tetragonal ZrSiO₄ (space group I4₁/amd, no. 141), O monovacancy next to a F dopant on an O site, charge -2, spin 1/2, about Cs symmetry, nucleus: O with 1 Si at 1.62 Å and 2 Zr at 2.13 to 2.26 Å, 3.88 Å from the atom with the most spin, mean of 2 alike by DD-PBE0 on HSE06 geometries => isotropic ¹⁷O hyperfine coupling a -9.16 MHz, axial ¹⁷O hyperfine coupling b (A∥ = a + 2b) -1.34 MHz, net spin on the atom (in its Voronoi cell) 0.020 electrons
baddeleyite (ZrO₂), O monovacancy next to an Al dopant on a Zr site, charge +2, spin 1/2, on the O site with 3 Zr at a mean 2.09 Å, about C1 symmetry, nucleus: O with 3 Zr at 2.02 to 2.23 Å, 2.58 Å from the atom with the most spin by r2SCAN on HSE06 geometries (remark: in a test radical the isotropic part was over 25% off the all-electron value) => isotropic ¹⁷O hyperfine coupling a -17.6 MHz, axial ¹⁷O hyperfine coupling b (A∥ = a + 2b) -10.9 MHz
alpha-quartz GeO₂ (space group P3₁21, no. 152), Y dopant on a Ge site next to a N dopant on an O site, charge +1, spin 1/2, about C1 symmetry, nucleus: O with 2 Ge at 1.79 to 1.81 Å and 1 Y at 2.81 Å, 2.85 Å from the atom with the most spin by DD-PBE0 on HSE06 geometries (remark: a lower, rearranged state exists) => isotropic ¹⁷O hyperfine coupling a 3.75 MHz, axial ¹⁷O hyperfine coupling b (A∥ = a + 2b) -0.55 MHz, quadrupole coupling eQVzz/h of ¹⁷O -9.31 MHz, net spin on the atom (in its Voronoi cell) 0.001 electrons
monoclinic HfO2 (space group P21/c), S on O's site next to Si on Hf's site, charge +1, spin 1/2, on the O site with 4 Hf at a mean 2.20 Å, about C1 symmetry, nucleus: O with 3 Hf at 2.12 to 2.19 Å and 1 S at 2.35 Å, 2.35 Å from the atom with the most spin by DD-PBE0 on HSE06 geometries (remark: this charge is never the stable one) => isotropic ¹⁷O hyperfine coupling a -79.9 MHz, axial ¹⁷O hyperfine coupling b (A∥ = a + 2b) -58.6 MHz, quadrupole coupling eQVzz/h of ¹⁷O -5.19 MHz, net spin on the atom (in its Voronoi cell) 0.355 electrons
tetragonal SrTiO3 (space group I4/mcm), Ag on Ti's site, charge -1, spin 1, about C1 symmetry, nucleus: O with 1 Ti at 1.88 Å, 1 Ag at 2.08 Å and 4 Sr at 2.59 to 2.92 Å, 2.08 Å from the atom with the most spin, mean of 3 alike by PBEsol on HSE06 geometries (remark: some of the distortion may be the host's own) => isotropic ¹⁷O hyperfine coupling a -32.2 MHz, axial ¹⁷O hyperfine coupling b (A∥ = a + 2b) -13.6 MHz, quadrupole coupling eQVzz/h of ¹⁷O -4.37 MHz, net spin on the atom (in its Voronoi cell) 0.169 electrons
beta-Ga2O3 (space group C2/m), Se on O's site, charge +1, spin 1/2, on the O site with 3 Ga at a mean 1.91 Å, about C1 symmetry, nucleus: O with 4 Ga at 1.88 to 2.14 Å, 2.98 Å from the atom with the most spin by PBEsol on HSE06 geometries (remark: this charge is never the stable one) => isotropic ¹⁷O hyperfine coupling a -14.4 MHz, axial ¹⁷O hyperfine coupling b (A∥ = a + 2b) -5.49 MHz, quadrupole coupling eQVzz/h of ¹⁷O -1.98 MHz, net spin on the atom (in its Voronoi cell) 0.034 electrons
ordered Hf₀.₅Zr₀.₅O₂ (space group Pc, no. 7), W dopant on a Hf site next to a La dopant on a Zr site, polar orthorhombic phase, Hf and Zr in alternate (001) planes, charge -3, spin 1, about C1 symmetry, nucleus: O with 2 Zr at 2.14 to 2.22 Å, 1 W at 2.21 Å and 1 Hf at 2.24 Å, 2.21 Å from the atom with the most spin by PBEsol on HSE06 geometries => isotropic ¹⁷O hyperfine coupling a -2.71 MHz, axial ¹⁷O hyperfine coupling b (A∥ = a + 2b) 2.08 MHz, quadrupole coupling eQVzz/h of ¹⁷O 1.29 MHz, net spin on the atom (in its Voronoi cell) 0.076 electrons
C-type Y₂O₃, Zn dopant on an Y site, charge -2, spin 1/2, on the Y site with 6 O at a mean 2.28 Å, about C1 symmetry, nucleus: O with 1 Zn at 2.00 Å and 3 Y at 2.24 to 2.29 Å, 2.0 Å from the atom with the most spin by DD-PBE0 on HSE06 geometries (remark: this charge is never the stable one) => isotropic ¹⁷O hyperfine coupling a -40.7 MHz, axial ¹⁷O hyperfine coupling b (A∥ = a + 2b) -6.87 MHz, quadrupole coupling eQVzz/h of ¹⁷O -2.54 MHz, net spin on the atom (in its Voronoi cell) 0.050 electrons
A-type La₂O₃, Cr dopant on a La site, charge -1, spin 2, about C1 symmetry, nucleus: O with 1 Cr at 2.11 Å and 5 La at 2.67 to 2.97 Å, 2.11 Å from the atom with the most spin by HSE06 => isotropic ¹⁷O hyperfine coupling a 0.95 MHz, axial ¹⁷O hyperfine coupling b (A∥ = a + 2b) 1.35 MHz, quadrupole coupling eQVzz/h of ¹⁷O -1.93 MHz, field-gradient asymmetry η 0.07, net spin on the atom (in its Voronoi cell) 0.030 electrons, net s spin on the atom (in its PAW sphere) -0.001 electrons
tetragonal HfSiO₄ (space group I4₁/amd, no. 141), La dopant on a Hf site next to a La dopant on a Hf site, charge -1, spin 1/2, about C2h symmetry, nucleus: O with 1 Si at 1.62 Å and 2 Hf at 2.06 to 2.33 Å, 6.27 Å from the atom with the most spin, mean of 2 alike by DD-PBE0 on HSE06 geometries => isotropic ¹⁷O hyperfine coupling a -2.70 MHz, axial ¹⁷O hyperfine coupling b (A∥ = a + 2b) -3.00 MHz, quadrupole coupling eQVzz/h of ¹⁷O -2.83 MHz, net spin on the atom (in its Voronoi cell) 0.017 electrons
corundum (Al₂O₃), La dopant on an Al site next to a Ge dopant on an Al site, charge 0, spin 1/2, about C1 symmetry, nucleus: O with 3 Al at 1.82 to 1.97 Å and 1 Ge at 1.96 Å, 1.96 Å from the atom with the most spin by HSE06 (remark: this charge is never the stable one) => isotropic ¹⁷O hyperfine coupling a -114 MHz, axial ¹⁷O hyperfine coupling b (A∥ = a + 2b) -18.9 MHz, quadrupole coupling eQVzz/h of ¹⁷O 2.57 MHz, field-gradient asymmetry η 0.66, net spin on the atom (in its Voronoi cell) 0.113 electrons, net s spin on the atom (in its PAW sphere) 0.013 electrons
low quartz (SiO₂), interstitial Li atom next to a Sn dopant on a Si site, charge 0, spin 1/2, about C1 symmetry, nucleus: O with 2 Si at 1.61 Å, 3.24 Å from the atom with the most spin by HSE06 => isotropic ¹⁷O hyperfine coupling a -31.4 MHz, axial ¹⁷O hyperfine coupling b (A∥ = a + 2b) -3.37 MHz, quadrupole coupling eQVzz/h of ¹⁷O -5.54 MHz, field-gradient asymmetry η 0.20, net spin on the atom (in its Voronoi cell) 0.055 electrons, net s spin on the atom (in its PAW sphere) 0.003 electrons
anatase TiO₂, Ni dopant on a Ti site, charge -2, spin 1, about D2d symmetry, nucleus: O with 2 Ti at 1.86 to 1.87 Å and 1 Ni at 2.09 Å, 2.09 Å from the atom with the most spin, mean of 2 alike by PBEsol on HSE06 geometries => isotropic ¹⁷O hyperfine coupling a -18.6 MHz, axial ¹⁷O hyperfine coupling b (A∥ = a + 2b) -6.28 MHz, quadrupole coupling eQVzz/h of ¹⁷O 1.47 MHz, net spin on the atom (in its Voronoi cell) 0.073 electrons
rock-salt MgO, Mg monovacancy next to a Na dopant on a Mg site, charge 0, spin 3/2, about Cs symmetry, nucleus: O with 6 Mg at 2.09 to 2.16 Å, 2.77 Å from the atom with the most spin by HSE06 => isotropic ¹⁷O hyperfine coupling a -3.44 MHz, axial ¹⁷O hyperfine coupling b (A∥ = a + 2b) -4.36 MHz, quadrupole coupling eQVzz/h of ¹⁷O -1.44 MHz, field-gradient asymmetry η 0.35, net spin on the atom (in its Voronoi cell) 0.075 electrons, net s spin on the atom (in its PAW sphere) 0.002 electrons
orthorhombic Si₂N₂O (space group Cmc2₁, no. 36), Cr dopant on a Si site, charge -2, spin 2, about C1 symmetry, nucleus: O with 1 Si at 1.58 Å and 1 Cr at 1.90 Å, 1.9 Å from the atom with the most spin by DD-PBE0 on HSE06 geometries => isotropic ¹⁷O hyperfine coupling a 1.39 MHz, axial ¹⁷O hyperfine coupling b (A∥ = a + 2b) 1.36 MHz, quadrupole coupling eQVzz/h of ¹⁷O -2.56 MHz, net spin on the atom (in its Voronoi cell) 0.072 electrons
cassiterite (SnO₂), C dopant on an O site, charge +3, spin 1/2, about C1 symmetry, nucleus: O with 1 C at 1.38 Å and 2 Sn at 2.25 to 2.29 Å, 1.38 Å from the atom with the most spin by PBEsol on HSE06 geometries (remark: this charge is never the stable one; a lower, rearranged state exists) => isotropic ¹⁷O hyperfine coupling a -1.39 MHz, axial ¹⁷O hyperfine coupling b (A∥ = a + 2b) -7.33 MHz, quadrupole coupling eQVzz/h of ¹⁷O -7.21 MHz, net spin on the atom (in its Voronoi cell) 0.046 electrons